We ran r²SCAN+rVV10 shifted to the HSE06 gap on BaV2O2F8 [P-1] and found that its refractive index at long wavelengths is 1.74, its electronic permittivity is 3.04, its refractive index at 589 nm is 1.77, its birefringence at long wavelengths is 0.186, its birefringence at 589 nm is 0.198 and its Abbe number is 36. When Ag8SeCl6 [R-3] is calculated with DFT-r2SCAN, the formation energy is -0.51 eV/atom.